RbBe2P3O10 (space group C2/c) (at 300 K) was studied in DFT-r2SCAN, where its cubic anharmonicity of the forces at classical thermal amplitudes as a percentage of the harmonic term equals 13, its percentage contribution of four-phonon processes to the scattering of heat-carrying phonons equals 15 and its coherences' conductivity κ$_{C}$ as a percentage of total lattice thermal conductivity equals 15.

Ba3FeSbO7 (space group I4mm) (at 600 K) was studied in r²SCAN+U, where its cubic anharmonicity of the forces at classical thermal amplitudes as a percentage of the harmonic term equals 23, its percentage contribution of four-phonon processes to the scattering of heat-carrying phonons equals 13 and its coherences' conductivity κ$_{C}$ as a percentage of total lattice thermal conductivity equals 18.

Within DFT-r2SCAN, Gd$_{2}$CF$_{2}$ (space group P$\bar{3}$m1) (T/K = 600) is found to have a cubic anharmonicity of the forces at classical thermal amplitudes as a percentage of the harmonic term of 23, a percentage contribution of four-phonon processes to the scattering of heat-carrying phonons of 12 and a coherences' conductivity κ$_{C}$ as a percentage of total lattice thermal conductivity of 11.

AlCaSiO$_{4}$F (space group C2/c) (T/K = 600) was studied in DFT-r2SCAN, where its cubic anharmonicity of the forces at classical thermal amplitudes as a percentage of the harmonic term equals 18, its percentage contribution of four-phonon processes to the scattering of heat-carrying phonons equals 16 and its coherences' conductivity κ$_{C}$ as a percentage of total lattice thermal conductivity equals 26.